r2SCAN+rVV10 gives monoclinic LiBr·2H₂O (No. 14) a mean atoms-in-molecules (AIM) basin volume for Li of 3.3 Å3, a mean atoms-in-molecules (AIM) basin volume for O of 17.3 Å3, a mean atoms-in-molecules (AIM) basin volume for H of 2.4 Å3 and a mean atoms-in-molecules (AIM) basin volume for Br of 38.0 Å3.
r²SCAN gives monoclinic Fe₅Co intermetallic (No. 12) a C11 of 268 GPa, a C12 of 151 GPa, a C13 of 123 GPa, a C22 of 261 GPa, a C23 of 148 GPa and a C33 of 293 GPa.
r²SCAN gives monoclinic NiPdZn₄ intermetallic (No. 12) a Re ε_r at 633 nm wavelength of -6.6 and an imaginary part of the relative permittivity at 633 nm of 14.
HSE gives monoclinic Tl₂CeNdS₄ (thallium cerium neodymium sulfide) (No. 10) (remark: 4f levels left out) a calculated E_gap of 2.35 eV.